Simulation summary

Crystal; Space group; System; Functional; Remark; Result; observed
fergusonite GdTaO₄; C2/c; (010) surface plane, 16.5 Å film; EV93; -; magnetization M 1.17 μ_B/atom; -
HfZrC; P3m1; (112̄0) surface plane, 8.2 Å film; r²SCAN; -; surface energy per unit area 2.42 J/m2; -
Ba₃MgAg₂; P4/mmm; point defect Pt_Ag, 1 in 8; GGA-PBEsol; -; substitutional energy -0.91 eV; -
Ca₂LaAg₂Ge₂; -; slab cut parallel to the (112̄0) plane, about 11 Å thick (on the ordered crystal's own axes), with Cu for the outermost Ag; HSE06; -; density of electronic states g(E) within roughly 0.2 eV on either side of the Fermi level 0.353 states/eV per atom; -
K2SrSnCl6; R3; neutral Sr-on-K antisite (site 1 of 2), 30-atom cell; DD-r2SCANH; doubtful; calculated width of the largest electronic gap close to EF 3.599 eV; -
Ta₃Nb₂Mo₂P₇; P3m1; neutral point defect V_P (site 6 of 7), 42-atom cell; HSE06; -; density of electronic states g(E) within roughly 0.4 eV on either side of the Fermi level 0.354 states/eV per atom; -
ZnTe; P63mc; (10-10) surface, 7.4 Å film; GGA-PBEsol; -; E_vac − E_VBM 5.17 eV; ZnTe (F-43m): ionisation energy 5.79 eV
Ca₅Ga; P4/mmm; (110) surface plane, 10.6 Å film; optB88-vdW; -; density of electronic states g(E) within roughly 0.2 eV on either side of the Fermi level 0.995 states/eV per atom; -
PdAuO2; P63/mmc; Cu substituting for Au, 1 in 8; GGA-PBEsol; -; density of electronic states g(E) within roughly 0.4 eV on either side of the Fermi level 0.584 states/eV per atom; -
CuInTe₂; R3m; neutral point defect Cu_In, 28-atom cell; r²SCAN; -; density of electronic states g(E) within roughly 0.4 eV on either side of the Fermi level 0.264 states/eV per atom; -
ordered Mg₀.₅Zn₀.₅Pd; I4/mmm; neutral point defect V_Pd, 32-atom cell, from the pure elements; MS0; doubtful: it includes the strain energy of another functional's geometry; defect formation energy 1.79 eV; -
InAlBP₃; P3m1; (112̄0) surface plane, 5.6 Å film; GGA-PBEsol; -; E_vac − E_VBM 4.93 eV; -
Y₃Ru₂Au; P4/mmm; (110) surface plane, 4.8 Å film; LDA; -; work function φ 2.36 eV; -
Ca₂Cu₃Zn; P6₃/mmc; (101̄0) surface plane, 13.8 Å film; GGA-PBEsol; -; surface energy per unit area 0.78 J/m2; -
CsAgAu₂Se₂; C2/m; neutral point defect V_Ag, 36-atom cell; GGA-PBEsol; doubtful; "M_tot per cell 0.356 μ_B; largest single-site spin moment (m_max) 0.054 μ_B"; -
WMo₂AlN₄; P3m1; (112̄0) surface plane, 5.9 Å film; HSE06; doubtful: it includes the strain energy of another functional's geometry; surface energy per unit area 1.16 J/m2; -